Simulation summary

## lithium orthoantimonate (P2/c)
r2SCAN meta-GGA results
ρ: 4.55 g cm⁻³
energy above the lowest-energy combination of other phases: -42 meV per atom
cohesion energy: 4.35 eV per atom

## TlLuTeSe (R3m)
r2SCAN+rVV10 results
ρ: 8.03 g cm⁻³
cohesion energy: 4.35 eV per atom

## tetragonal CrB (I41/amd), no spin
r2SCAN meta-GGA results
ρ: 6.36 g cm⁻³
cohesion energy: 5.26 eV per atom
Fermi-level density of states: 0.48 per eV per atom
measured: CrB (tetragonal, I41/amd): density = 6.14 g/cm³

## KCoO3 (Pm-3m)
r2SCAN meta-GGA results
ρ: 4.41 g cm⁻³
cohesion energy: 3.81 eV per atom
Fermi-level density of states: 0.513 per eV per atom

## CsNiCrBr6 (F-43m)
GGA-PBE results
ρ: 4.37 g cm⁻³
energy above the lowest-energy combination of other phases: 235 meV per atom
cohesion energy: 2.67 eV per atom
Fermi-level density of states: 0.21 per eV per atom

## K4IrO5 (P-1)
r2SCAN meta-GGA results
ρ: 4.40 g cm⁻³
energy above the lowest-energy combination of other phases: -11 meV per atom
cohesion energy: 3.85 eV per atom

## BaMnRhP2 (P4/nmm)
r2SCAN meta-GGA results
ρ: 5.77 g cm⁻³
energy above the lowest-energy combination of other phases: 9 meV per atom
cohesion energy: 4.56 eV per atom
Fermi-level density of states: 0.59 per eV per atom

## potassium acid sulfate (P21/c)
r2SCAN+rVV10 results
ρ: 2.48 g cm⁻³
energy above the lowest-energy combination of other phases: -9 meV per atom
cohesion energy: 4.24 eV per atom
measured: KHSO4 (orthorhombic, Pbca): density = 2322 kg/m³, or 2.322 g/cm³ (298 K)